## monoclinic HfO2 [P21/c], Ca on Hf's site next to interstitial F, net spin 1 μB at charge -2 and 0 μB at charge -3, in a metastable form at charge -2
HISS results
remark: one charge is never the lowest (negative U); such values missed their lab check
PL FWHM (0 K, electron capture, initial charge -2): 0.64 eV